Calculated properties

Crystal	System	Method	Remark	Stable charge with the Fermi level at the VBM of monoclinic ZrO2 [e]	Stable charge with the Fermi level at the CBM of monoclinic ZrO2 [e]
H interstitial (H_i) near the interface, m-ZrO2(001) on a-SiO2	depth of 0.7 Å in amorphous SiO2 from interface 1, 1 O neighbor(s) in charge state +1, 1 Si neighbor(s) in charge state -1	TASK	one site in one model; shallow levels aren't counted; its depth differs with its charge	1	-1